Computed values

Calculations on Zn substituting for B in c-boron nitride (charge 0, spin 1/2, about C3v symmetry, nucleus: B with 4 N at 1.53 to 1.57 Å, 1.53 Å from the atom with the most spin, mean of 3 alike) with HSE06 yield an e²qQ/h for ¹¹B of 0.33 MHz, an asymmetry parameter of the electric-field-gradient (EFG) tensor of 0.44, a ∫(ρ↑ − ρ↓) dV over the atom's Voronoi cell of -0.005 electrons, a s-projected spin magnetization within the atom's PAW sphere of -0.003 electrons and a p-orbital spin population in the atom's PAW sphere of -0.008 electrons.